Computed values

| Crystal | Case | Method | Remark | Result |
|---|---|---|---|---|
| Ru(0001) surface, no adsorbates or surface termination groups | reaction N2H4 → NH2* + NH2* (dissociative adsorption), 1.01 nm² cell | transition-state theory on RPBE//r2SCAN+rVV10 | r2SCAN+rVV10 missed its lab check on barriers | log10 of the surface reaction rate constant in s⁻¹, starting from the adsorbed state, at 100 °C 10.0; log10 of the surface reaction rate constant in s⁻¹, starting from the adsorbed state, at 200 °C 10.6; log10 of the surface reaction rate constant in s⁻¹, starting from the adsorbed state, at 300 °C 11.0; log10 of the surface reaction rate constant in s⁻¹, starting from the adsorbed state, at 400 °C 11.3 |
| O3(ads) → O2(ads) + O(ads) on Rh(111) at an O precoverage of 9.9 nm⁻² | 1.01 nm² cell | RPBE//rev-vdW-DF2 | not checked against measurements; the layer rearranges into a higher form than its reference, and a lower one may exist; it may split as it lands; the search may have missed a lower arrangement of the layer | reaction energy with each species adsorbed separately -1.12 eV |
| gas-phase reaction WCl5(OtBu) → WCl5 + OtBu | - | a collision-limit estimate on CCSD(T)//PBE0-D3(BJ) | not checked against measurements; spin-orbit coupling is treated only roughly | log10 of the upper limit to the high-pressure-limit rate constant (s⁻¹) at 200 °C -13.2; log10 of the upper limit to the high-pressure-limit rate constant (s⁻¹) at 300 °C -7.5; log10 of the upper limit to the high-pressure-limit rate constant (s⁻¹) at 400 °C -3.4 |
| ZrO2:Ba (Pca2₁, 3.12% cation-site substitution, 1.56% of O sites vacant for charge balance) | (001) film at +1% biaxial strain, one quasi-random Zr31BaO63 cell, lowest unconstrained path found for polarization reversal in 32 formula units | LDA | not checked against measurements | ΔEsw (switching barrier) 36.1 meV per formula unit |
| tetragonal tin monophosphide | (110) top surface, current along [1-11], single crystal with fully diffuse surfaces | r2SCAN + a Boltzmann size-effect model | not checked against measurements; its bulk resistivity comes from a calculation that missed its lab check | thin-film resistivity at 295 K and 5 nm thickness 71.5 micro-ohm cm; thin-film resistivity at 295 K and 10 nm thickness 54.5 micro-ohm cm; thin-film resistivity at 295 K and 20 nm thickness 43.7 micro-ohm cm |
| F-covered monoclinic HfO2(-111), 18.3 F atoms/nm² | reaction Hf* + F* + HCl(g) → HfCl* + HF(g) at a top Hf atom (originally bonded to already come out onto the surface, 6.3 Å from its site, and has 6 F), in a rebuilt form of the surface, 1.31 nm² cell | ωB97M-V//r2SCAN+rVV10 | not checked against measurements; the surface has many rebuilt forms, and lower ones may exist; the surface is metastable, as it has a lower form | reaction energy of ligand uptake 0.20 eV |
| Hf0.5Zr0.5O2 + 12.5 at.% Lu + 12.5 at.% Nb (cation basis), orthorhombic Pbca, antipolar | stress-free, one quasi-random Hf12Zr12Lu4Nb4O64 cell | PBEsol | not checked against measurements | energy difference from the polar Pca2_1 phase, E − E(Pca2_1) -12.6 meV per formula unit |
| AlF overlayer on Mo(321) | 1.11 nm² cell | optB88-vdW//rev-vdW-DF2 | not checked against measurements; lies above a mixture of thinner and denser layers in rev-vdW-DF2 | average adsorption energy per adsorbate at a coverage of 3.6 nm⁻² (negative if bound) -3.04 eV; average adsorption energy per adsorbate at a coverage of 7.2 nm⁻² (negative if bound) -2.96 eV; average adsorption energy per adsorbate at a coverage of 9.0 nm⁻² (negative if bound) -3.00 eV; average adsorption energy per adsorbate at a coverage of 11.7 nm⁻² (negative if bound) -2.92 eV |